{"compound": "Mg₂YGa₄", "space_group": "C2/c, no. 15", "system": "(001) slab, 8.6 Å film", "method": "HSE", "calculated bandgap [eV]": 0.00}
{"compound": "YNiZn₃", "space_group": "P2₁/m, no. 11", "system": "(010) slab, 6.0 Å film", "method": "DFT-LDA", "remark": "doubtful: it includes the strain energy of another functional's geometry", "γ_surf [J/m^2]": 1.46}
{"compound": "HfZr₄Zn₃", "space_group": "P4/mmm, no. 123", "system": "Ta-for-Zr substitution (next to 4 Hf, 4 Zn and 4 Zr), 1 in 16", "method": "HSE", "remark": "doubtful: the cell may not be fully relaxed", "density of states within about 0.4 eV of the Fermi energy [states/eV per atom]": 0.606}
{"compound": "SrCaSeS₃", "space_group": "Aem2, no. 39", "method": "mBEEF", "CBM effective mass [mₑ]": 0.51}
{"compound": "VWSi4", "space_group": "P4/mmm", "system": "Ge substituting for Si (next to 5 Si, 1 V and 4 W), 1 in 16", "method": "PET-OMAD-S (machine-learned potential)", "substitution energy E_sub [eV]": 0.72}
{"compound": "KAgSe", "space_group": "P4/nmm, no. 129", "system": "Pb-for-Ag substitution, 1 in 8", "method": "HSE", "remark": "doubtful: it includes the strain energy of another functional's geometry", "substitution energy E_sub [eV]": 1.67}
{"compound": "Co", "system": "(0001) surface slab, about 15 Å thick", "method": "r²SCAN", "density of states within about 0.2 eV of the Fermi energy [states/eV per atom]": 0.782, "electron spin polarization in an energy window around E_F [%]": -61.54, "maximum atom-resolved spin moment [μB]": 2.116}
{"compound": "Au₂InSbO₄", "space_group": "P2/m, no. 10", "method": "SevenNet-0 (machine-learned potential)", "E_mix (ref. AuInO₂ and AuSbO₂, both R3̄m) [meV/atom]": -2.527}
{"compound": "Pd3NiGe4", "space_group": "Pm", "system": "Sn substituting for Ge (next to 2 Ge, 2 Ni and 4 Pd), 1 in 16", "method": "vdW-DF3-opt1", "density of states within about 0.4 eV of the Fermi energy [states/eV per atom]": 0.309}
{"compound": "Mg3Pt12Ag", "space_group": "P4/mmm", "system": "neutral Pt vacancy (site 3 of 5), 32-atom cell", "method": "r²SCAN", "density of states within about 0.4 eV of the Fermi energy [states/eV per atom]": 0.729}
{"compound": "SrBi2S4", "space_group": "Cmcm", "system": "As substituting for S (next to 4 Bi), 6.25% As", "method": "GGA-PBEsol", "net spin magnetisation per cell [μB]": 1, "maximum atom-resolved spin moment [μB]": 0.484}
{"compound": "Zr₂PdPtGe₂", "space_group": "Pmc2₁, no. 26", "method": "GGA-PBEsol", "density of states within about 0.4 eV of the Fermi energy [states/eV per atom]": 0.297, "E_mix (ref. ZrPtGe and ZrPdGe, both Pnma) [meV/atom]": -4.480}